Computed values

crystal  space group  system  method  absorption edge at α = 10 μm⁻¹ [eV]  589 nm reflectivity [%]  refractive index at 589 nm  imaginary part of the refractive index at 589 nm  refractive index at 193 nm  imaginary part of the refractive index at 193 nm
MoMgN2  P6_3/mmc  +3% [11-20]/[0001] shear strain  PBEsol  2.134  39.87  4.386  0.409  2.486  2.063
hafnium triselenide  P2_1/m  biaxial ε∥ = -3%, (001) plane  TASK  1.828  33.75  3.522  0.903  2.215  1.607